HoRu2Si2 (space group No. 139) by DFT (r2SCAN) (remark: 4f moments left out) → net magnetic moment 0.00 μB per atom
Ca2TaNbN4 (space group No. 166) by r2SCAN+rVV10 → volume 12.0 Å³ per atom
indium monochloride (space group No. 63) by optB86b-vdW → net magnetic moment 0.00 μB per atom
LiCu5Be(BF4)F12 (space group No. 1) by r2SCAN+rVV10 → shear modulus 26 GPa, Young's modulus 68 GPa